DFT results

| crystal | case | theory | remark | result |
|---|---|---|---|---|
| amorphous In-Ga-Zn oxide (In:Ga:Zn = 1:1:2) | random atom, defect-free | LAK ΔSCF on r²SCAN geometries | not checked against measurements; a learned potential made the glass | Ga 2p XPS binding-energy shift from the element's mean in the defect-free film (16-site average) -0.03 eV; lowest of 16 site-resolved gallium 2p binding-energy shifts, with the gallium mean in the defect-free film taken as zero -0.45 eV; shift in Ga 2p core-electron binding energy (ΔCEBE) from the Ga average of the film without defects, maximum of 16 sites 0.46 eV; Ga 2p binding energy shift scatter (1σ, 16 sites) 0.24 eV; mean shift in Ga 2p core-electron binding energy (ΔCEBE) across the 11 sites whose first coordination shell is 4 O, measured from the Ga average in the defect-free film -0.08 eV; mean shift in Ga 2p core-electron binding energy (ΔCEBE) across the 5 sites whose first coordination shell is 5 O, measured from the Ga average in the defect-free film 0.06 eV |
| a-InZnO (In:Zn = 1:1) | O atom (bonded to 2 In and 2 Zn; 3.76 Å from the defect) at an O vacancy (charge +2; the missing O was bonded to 1 In and 2 Zn; nearest metals Zn at 2.0 Å, Zn at 2.1 Å, In at 2.2 Å, Zn at 3.4 Å and Zn at 3.6 Å) | LAK on r²SCAN geometries | such values missed their lab check; a learned potential made the glass | ¹⁷O quadrupolar coupling constant C_Q 2.21 MHz |
| HI* → H* + I* on CO-precovered Mo(110) (12.5 CO/nm²) | 1.12 nm² of surface per periodic cell | r²SCAN+rVV10//rev-vdW-DF2 | not checked against measurements | ΔE_rxn (species adsorbed separately) -1.97 eV |
| a shorted capacitor of tetragonal (P4mm) PbZr0.5Ti0.5O3 (001) between Pd(001) electrodes | 16 cation planes thick, ending in (Zr,Ti)O2 below and PbO above, ordered alloy, fcc Pd strained to fit the film, single domain, polarized away from the top interface | r²SCAN+rVV10 | not checked against measurements | avg. out-of-plane polar cation–anion offset (bulk) 0.42 angstrom |
| shorted wurtzite-Al₀.₆₇Sc₀.₃₃N (0001) capacitor with Mo(110) as the lower and W(110) as the upper electrode | 8 cation planes thick, ordered alloy with zigzag chains of the rarer cation, bcc Mo and bcc W strained to fit the film, abrupt single-domain model, polarized away from the top interface | RPBE on r²SCAN+rVV10 geometries | not checked against measurements | out-of-plane electric field in the film (negative when opposite to the polarization) 2.5 MV/cm |
| Hf on Si's site near the interface of HfO2 on Si(001) | 1.3 Å into the Si from interface 2, the lower (001) face of Si against HfO2, at a site bonded to 4 Si | HISS | one site in one model; includes a wider rearrangement of the stack | trap energy ET − EV for the 0/-2 transition, referenced to the Si valence band 1.38 eV |
| polar Pca2₁ phase of ZrO₂ with 3.12 cat.% Si and 3.12 cat.% Ce | σ = 0, Zr₃₀SiCeO₆₄ SQS (one configuration), lowest path found for P reversal of 32 f.u., no constraint on the path | DFT (LDA) | not checked against measurements; the path passes a structure below both polar states; its saddle is one of uniform reversal | ferroelectric switching energy barrier 7.1 meV per formula unit |
| amorphous GeS2 | reaction Ge-S + NH3 → Ge-NH2 + H-S of one molecule with one Ge-S bond, at one 2.14 Å bond picked for a low transition state, with the attacked Ge bonded to 3 S, and the leaving S to 2 Ge at an angle of 100° to the bond, with the molecule beside it, before it reacts | r²SCAN+rVV10 | a learned potential made the glass | Ge–S distance for the scissile bond (attacked to departing atom) 2.19 angstrom; distance of the molecule's nitrogen atom from the attacked germanium atom 2.00 angstrom; separation between the incoming molecule's N and the transferred H 1.03 angstrom; d(S_leaving–H_transferred) 3.11 angstrom |
| non-crystalline Ga₂O₃ | H atom (neighbours Ga at 1.58 Å (which has 2 O); nearest O at 2.26 and 2.66 Å) at an O vacancy with one H 2.1 Å away (charge 0; as H on metal; the missing O was bonded to 2 Ga; the metals nearest to the vacant site are Ga at 1.2 Å, Ga at 2.2 Å, Ga at 3.2 Å, Ga at 3.5 Å and Ga at 3.5 Å) | LAK on r²SCAN geometries | not checked against measurements; a learned potential made the glass; this form is never the stable one in HSE06 | isotropic hyperfine constant A_iso of ¹H 295 MHz; ¹H HFCC (smallest-magnitude principal component) 291 MHz; intermediate-magnitude principal value of the ¹H hyperfine tensor 297 MHz; strongest principal hyperfine coupling to the hydrogen-1 nucleus 298 MHz |
| 2H-tungsten diselenide | Ti-on-W substitution, M_tot = 0 μ_B at q = 0, M_tot = 1 μ_B at q = -1 | HISS | the spin is unsure | ΔQ (0/-1) 1.39 amu^½ Å; max. atomic displacement, 0/-1 0.06 angstrom |
| amorphous In-Ga-Zn-O (In:Ga:Zn = 5:1:6) | Zn atom (bonded to 4 O; 3.98 Å from the defect) at interstitial H (charge -1; as a hydroxyl; nearest metals Zn at 2.4 Å, Zn at 2.4 Å, Zn at 2.4 Å, Ga at 2.6 Å and In at 2.7 Å) | LAK on r²SCAN geometries | such values missed their lab check; a learned potential made the glass; it may ionize in a larger cell; metals trap two of the electrons, and in HSE06 such forms are almost never as stable as charge +1; includes a lasting rearrangement of the glass | ⁶⁷Zn C_Q -17.8 MHz |
| Co in place of one Ru atom 3.0 Å below the Ru(10-10) surface | - | RPBE on rescaled rev-vdW-DF2 geometries | the same calculation in rev-vdW-DF2 missed its lab check on pure metals; its moment differs between functionals, so its structure may too; a lower magnetic state may have been missed | energy of substituting an atom from ferromagnetic solid cobalt for ruthenium, with the removed atom going to solid ruthenium 0.41 eV |